{"compound": "HfZrTi2Ni4Si4", "space_group": "Cm", "method": "BLYP", "remark": "doubtful: it includes the strain energy of another functional's geometry", "energy of formation [eV per atom]": -0.2}
{"compound": "As1 Hf1 Sb1 Zr1", "space_group": "#187", "method": "GGA-PBEsol", "energy of formation [eV per atom]": -1.0}
{"compound": "Al3 Ga4 N7", "space_group": "#160", "method": "r2SCAN+rVV10", "remark": "doubtful: it includes the strain energy of another functional's geometry", "energy of formation [eV per atom]": -1.1}
{"compound": "Al1 N1 Ta1 Ti1", "space_group": "#187", "method": "r²SCAN", "energy of formation [eV per atom]": -1.0}
{"compound": "In2 S3 Te2", "space_group": "#12", "method": "rev-vdW-DF2", "energy of formation [eV per atom]": -0.3}
{"compound": "Zn2HfSiO6", "space_group": "R3", "method": "r²SCAN", "energy of formation [eV per atom]": -2.6}
{"compound": "Th2S2SeH2", "space_group": "R-3m", "method": "rVV10", "energy of formation [eV per atom]": -1.5}
{"compound": "Nb1 Ru3 Ti2", "space_group": "#123", "method": "r²SCAN", "energy of formation [eV per atom]": -0.6}
{"compound": "Ga2 Mg3 Y6 Zn1", "space_group": "#8", "method": "SevenNet-l3i5 (machine-learned potential)", "energy of formation [eV per atom]": -0.3}
{"compound": "Co5 Cr1 Mo2", "space_group": "#65", "method": "PET-OMat-S (machine-learned potential)", "energy of formation [eV per atom]": 0.0}
{"compound": "CdZn4Se4Te", "space_group": "Imm2", "method": "DFT-LDA", "remark": "doubtful: it includes the strain energy of another functional's geometry", "energy of formation [eV per atom]": -0.6}
{"compound": "Ag12 Au1 In3", "space_group": "#42", "method": "GGA-PBEsol", "energy of formation [eV per atom]": -0.1}
{"compound": "As1 Ge1 P1 Zn1", "space_group": "#9", "method": "HSE", "energy of formation [eV per atom]": -0.3}
{"compound": "Ge3 Mg1 Sr1", "space_group": "#63", "method": "HSE", "remark": "doubtful: it includes the strain energy of another functional's geometry", "energy of formation [eV per atom]": -0.3}
{"compound": "Ge1 Rh1 Ru1 Ta1", "space_group": "#119", "method": "BEEF-vdW", "remark": "doubtful: it includes the strain energy of another functional's geometry", "energy of formation [eV per atom]": -0.4}
{"compound": "Hf4Se5S3", "space_group": "Pm", "method": "HSE06+D3(BJ)", "energy of formation [eV per atom]": -1.7}
{"compound": "Co1 Ge1 Ir1 Ti1", "space_group": "#119", "method": "HSE", "remark": "doubtful: it includes the strain energy of another functional's geometry", "energy of formation [eV per atom]": -0.6}
{"compound": "Sc2Te3", "space_group": "Fddd", "method": "DFT-LDA", "remark": "doubtful: it includes the strain energy of another functional's geometry", "energy of formation [eV per atom]": -1.2}
{"compound": "Ag1 S4 Sc5 Se4", "space_group": "#44", "method": "HSE", "energy of formation [eV per atom]": -1.8}
{"compound": "Co2NiTe6", "space_group": "P-31m", "method": "rVV10", "energy of formation [eV per atom]": -0.2}
{"compound": "Re2 S1 Te3", "space_group": "#2", "system": "two-dimensional crystal, number of layers: 1", "method": "vdW-DF", "remark": "doubtful: it includes the strain energy of another functional's geometry", "energy of formation [eV per atom]": 0.0}
{"compound": "Ag1 B1 Se2", "space_group": "#2", "system": "two-dimensional crystal, number of layers: 1", "method": "PBEsol+D3(BJ)", "remark": "doubtful: it includes the strain energy of another functional's geometry", "energy of formation [eV per atom]": 0.2}
{"compound": "TaNbAs2Se2", "space_group": "C2/c", "method": "HSE", "energy of formation [eV per atom]": -0.7}
{"compound": "Bi2Sb2Ga2Te9", "space_group": "C2/m", "method": "SOGGA", "remark": "doubtful: it includes the strain energy of another functional's geometry", "energy of formation [eV per atom]": -0.1}
{"compound": "SnGe2S3", "space_group": "P21/m", "method": "vdW-DF-cx", "remark": "doubtful: it includes the strain energy of another functional's geometry", "energy of formation [eV per atom]": -0.5}
{"compound": "RhAu8", "space_group": "I4/mmm", "method": "vdW-DF3-opt1", "remark": "doubtful: it includes the strain energy of another functional's geometry", "energy of formation [eV per atom]": 0.1}
{"compound": "Br6 Tl2 Zr1", "space_group": "#148", "method": "rev-vdW-DF2", "energy of formation [eV per atom]": -1.4}
{"compound": "Al4 Ca1 Pt1", "space_group": "#63", "method": "vdW-DF-cx", "remark": "doubtful: it includes the strain energy of another functional's geometry", "energy of formation [eV per atom]": -0.6}
{"compound": "C1 Si1 V3", "space_group": "#63", "method": "GGA-PBEsol", "energy of formation [eV per atom]": -0.6}
{"compound": "Ba2 Bi1 H2 Mg2 Sb1", "space_group": "#11", "method": "PET-OMAD-S (machine-learned potential)", "energy of formation [eV per atom]": -0.7}
{"compound": "Sb2O3", "space_group": "P21/c", "method": "GGA-PBEsol", "energy of formation [eV per atom]": -1.4, "expt.": "Sb4O6 (senarmontite, cubic, Fd-3m): formation enthalpy -336.8 kcal/mol, or -1.461 eV/atom (298 K)"}
{"compound": "Al1 Ga5 P4 Sb2", "space_group": "#8", "method": "GGA-PBEsol", "energy of formation [eV per atom]": -0.2}